Computed values

- beta-Si3N4 (0001) with 6.0 OH and 6.0 NH groups per nm², reaction Ru(chd)(CO)3 → Ru(chd)(CO)2* + CO (Ru(chd)(CO)3 = tricarbonyl(1,3-cyclohexadiene)ruthenium), 10 Pa gas pressure, 1.50 nm² cell: transition-state theory on rev-vdW-DF2//r2SCAN+rVV10 (remark: this method missed its lab check on sticking probabilities; the slab has a lower form) Arrhenius activation energy of the reaction from the adsorbed state (250 °C) 1.52 eV, log10 of the rate constant of the reaction from the adsorbed state in s⁻¹ (250 °C) -1.4, log10 of the reverse rate constant in s⁻¹ (250 °C) 10.9, log10 of the reaction probability per collision (250 °C) -15.3